1. SnICl in Pnma: r2SCAN+rVV10 E_f -0.89 eV atom⁻¹
2. HfZr5In4 in P4/mmm: r2SCAN meta-GGA E_f -0.35 eV atom⁻¹
3. Sr2Pd3CuSi4 in P-4m2: r2SCAN meta-GGA 4d-projected local density of states at the Fermi level per eV per strontium atom 0.44, 4d-projected local density of states at the Fermi level per eV per palladium atom 0.22, 3d-projected local density of states at the Fermi level per eV per copper atom 0.16, 3p-projected local density of states at the Fermi level per eV per silicon atom 0.50
4. Ti5SbP2 in I4/mcm: r2SCAN meta-GGA bulk modulus B 145 GPa
5. Li3VCl6 in C2: HSE06 hybrid DFT max abs(m) in V atomic spheres 1.76 μB
6. ZnP (zinc phosphide) in P-1: r2SCAN meta-GGA reflectivity for light of wavelength 450 nm 40 %, reflectivity for light of wavelength 550 nm 37 %, reflectivity for light of wavelength 633 nm 36 %, reflectivity for light of wavelength 650 nm 36 %
7. La2Pd3AuSb4 (lanthanum palladium gold antimonide) in P-4m2: r2SCAN meta-GGA absorption cross section per particle volume (C_abs/V) for a small sphere immersed in water, 400 to 700 nm 17 μm²/μm³, absorption cross section per particle volume (C_abs/V) for a small sphere immersed in water, 700 to 1350 nm 7.0 μm²/μm³
8. La6Os2PtBr3 (lanthanum osmium platinum bromide) in C2/m: r2SCAN+rVV10 atomic volume 29.5 A^3/atom